crystal; symmetry; functional; remark; magnetization M [μ_B/atom]
dysprosium lutetium sulfide DyLuS₃; R3; DFT-r2SCAN; 4f moments left out; 0.00
Ta₂WRh intermetallic; Fm3̄m; DFT-r2SCAN; -; 0.00
strontium germanide SrGe; Pnma; DFT-r2SCAN; -; 0.00
CaLuY₃Si₃O₁₃; P6₃; DFT-r2SCAN; -; 0.00
iron aluminum oxide FeAl₃O₆; R3; r²SCAN+U; -; 0.00
CaLaNi2C4; Amm2; DFT-r2SCAN; -; 0.00
KSnP; P3m1; HSEsol; -; 0.00
CsClF₂; I4/mcm; r²SCAN+rVV10; -; 0.00
rubidium nickel hydride Rb₂NiH₆; Fm3̄m; r²SCAN+rVV10; -; 0.00
K3SbS4; I-43m; DFT-HSE06; -; 0.00
niobium iron germanide NbFe₆Ge₆; P6/mmm; DFT-r2SCAN; -; 0.00
Th₂N₂Te; I4/mmm; DFT-HSE06; -; 0.00
manganese oxide MnO₂; Cmmm; r²SCAN+U; the magnetic order is undecided; 0.04
rhombohedral GdOF; -; DFT-PBE; -; 0.00
copper zinc gallium selenide CuZn₂GaSe₄; I4̄; r²SCAN+rVV10; -; 0.00
magnesium telluride MgTe; P4₂/mnm; r²SCAN+rVV10; -; 0.00
NaMnF4; C2/c; r²SCAN+U+rVV10; -; 0.00
barium bismuth hydride Ba₂BiH; P4/nmm; DFT-r2SCAN; -; 0.00
ZnGe₂P₂; P1; DFT-r2SCAN; -; 0.00
BaSnP₂S₆; P2₁; r²SCAN+rVV10; -; 0.00
strontium rhodium hydride Sr₂Rh₄H₁₃; F4̄3m; DFT-r2SCAN; -; 0.00
MnHgSn intermetallic; P4/nmm; DFT-r2SCAN; the magnetic order is undecided; 0.00
potassium lithium titanium oxide K₃LiTi₄O₁₀; Cmcm; r²SCAN+rVV10; -; 0.00
LuMn₂Rh₄Sn intermetallic; P4/mmm; DFT-r2SCAN; -; 1.19